According to PBEsol (partly with r²SCAN force constants) + T-matrix and Boltzmann transport, a tin atom occupying a silicon lattice site in β-N₄Si₃ (space group P6₃/m) (q = -2, Sn relaxed off-site to a vacancy–interstitial-like geometry, no electron–phonon scattering, isotropic average) (remark: the same calculation in r2SCAN missed its lab check on dopants that give free carriers; the defect's scattering is probably a little low; this method makes the pure crystal's conductivity far too high; a defect's relative effect may be much too large) has a threshold defect concentration (lowering the lattice thermal conductivity at 300 K by 10%) of 2.9e+18 cm⁻³ and a threshold defect concentration (lowering the lattice thermal conductivity at 300 K by 50%) of 3.9e+19 cm⁻³.
According to PBE0-D3(BJ)//ωB97X-D3(BJ), the reaction ZrCl₂(NH₂)₂(g) + e⁻ → ZrCl₂(NH₂)⁺(g) + NH₂(g) + 2e⁻ (remark: not checked against measurements) has a thermochemical threshold energy at 0 K of 11.23 eV.
At the r2SCAN level, Al₂Au (space group Fm-3m) (cubic fluorite phase, [110] tensile loading, zero lateral and shear stresses) shows a strain energy (at 1% tensile strain) of 0.7 meV/atom, a strain energy (at 2.5% tensile strain) of 4.6 meV/atom, a strain energy (at 5% tensile strain) of 19.3 meV/atom, a strain energy (at 7.5% tensile strain) of 43.7 meV/atom, a strain energy (at 10% tensile strain) of 76.9 meV/atom and a strain energy (at 12.5% tensile strain) of 116.1 meV/atom.
According to HSE06-D3(BJ)//r²SCAN+rVV10, the etch reaction 1/2 Al2O3(s) + 3 Hacac(g) → Al(acac)3(g) + 1.5 H2O(g) of bulk Al2O3 (space group R-3c) (remark: only r2SCAN+rVV10 has a lab check's verdict) has an overall reaction energy per atom removed of -0.06 eV.